compound & space group & system & theory & remark & result & lab value \\
\hline
4H-SiC & - & Pb$_{C}$, site 2b, first coordination shell 4 × Si, average site–Si distance 1.88 Å & G0W0 from r²SCAN + r²SCAN relaxation energies & spin-orbit coupling matters here, and is left out; an unsure finite-size correction; the host's gap may be too narrow; not converged with the cell's size; not checked against measurements & (3+/2+) defect level above the top of the valence band 0.36 eV & - \\
wurtzite GaN & P6$_{3}$mc & P$_{N}$–F$_{i}$, lowest formation energy configuration for each q & DD-r²SCAN & not checked against measurements & (+/-) defect level above the top of the valence band 1.65 eV; pressure coefficient of the (+1/-1) transition level relative to the valence band maximum 2 meV/GPa; pressure coefficient of E$_{C}$ − ε(+1/-1) 36 meV/GPa & - \\
beta-Si$_{3}$N$_{4}$ & - & Sn$_{Si}$, spin-polarized, total moment 0 μB at charge state 0 and 1 μB at charge state -1 & r2SCAN & one charge is never the lowest (negative U); this method missed its lab check & (0/-) defect level above the top of the valence band 4.45 eV; (0/-) defect level below the bottom of the conduction band 0.53 eV & - \\
β-Ga2O3 & C2/m & vacancy of Ga next to interstitial H, in its lowest form at each charge & DD-r²SCAN & not checked against measurements & (-/2-) defect level above the top of the valence band 3.02 eV; pressure coefficient of the (-1/-2) transition level relative to the valence band maximum 15 meV/GPa; pressure coefficient of E$_{C}$ − ε(-1/-2) 30 meV/GPa & - \\
diamond cubic Si & - & Nb$_{i}$, lowest formation energy configuration for each q & DD-r²SCAN & - & (0/-) defect level above the top of the valence band 0.89 eV; pressure coefficient of the (0/-1) transition level relative to the valence band maximum -16 meV/GPa; pressure coefficient of E$_{C}$ − ε(0/-1) -1 meV/GPa & Si (Fd-3m): defect level below the conduction band = 0.28 eV (single crystal, for Nb, acceptor, interstitial, DLTS) \\
zinc blende Si$_{0.5}$Ge$_{0.5}$ & F-43m & Ge$_{i}$, chemically ordered alloy, total spin moment of 0 μ_B in the +2 charge state and 1 μ_B in the +1 charge state & HSE06 & one charge is never the lowest (negative U) & (2+/+) defect level above the top of the valence band 0.81 eV; (2+/+) defect level below the bottom of the conduction band 0.28 eV & - \\
Mo vacancy (V_Mo) in an unsupported 2H-MoS$_{2}$ monolayer & - & - & HSE06 & such values missed their lab check & (0/-) defect level above the top of the valence band 1.18 eV; (0/-) defect level below the bottom of the conduction band 1.04 eV; (0/-1) transition level referenced to vacuum -5.19 eV & - \\
C-doped puckered SnSe monolayer, C on the Se sublattice, free-standing & - & - & HSE06 & an unsure charge correction; such values missed their lab check & (0/2-) defect level above the top of the valence band 0.93 eV; (0/2-) defect level below the bottom of the conduction band 0.67 eV; (0/-2) transition level referenced to vacuum -3.84 eV & - \\